First-principles data

[Cu(SO$_{3}$)(H$_{2}$O)$_{2}$]⁻ dissolved in water, trigonal planar, singlet, ligand bound by 1 S; ligand, in any protonation state: sulfite
functional: B3LYP-D4/C-PCM with 12 explicit outer waters
mean bond length from Cu to the ligand's S: 2.201 Å
mean bond length from Cu to water: 2.079 Å
number of hydrogen bonds donated to the outer waters: 2
number of hydrogen bonds accepted from the outer waters: 7